Simulation summary

compound & symmetry & functional & result \\
\hline
NbI3Br2 & P-1 & r2SCAN+rVV10 & crystallographic density D_x 4.94 g/cm3; cohesive energy E_c 3.06 eV per atom \\
NaVH4 & P2_1/m & r²SCAN & crystallographic density D_x 2.71 g/cm3; energy above the convex hull of competing phases 87 meV per atom; cohesive energy E_c 2.67 eV per atom; DOS(E_F) 0.06 per eV per atom \\
HfCoGa & P-62m & r²SCAN & crystallographic density D_x 11.27 g/cm3; energy above the convex hull of competing phases -7 meV per atom; cohesive energy E_c 5.16 eV per atom \\
bismuth indate & R3c & r2SCAN+U & crystallographic density D_x 8.52 g/cm3; energy above the convex hull of competing phases 31 meV per atom \\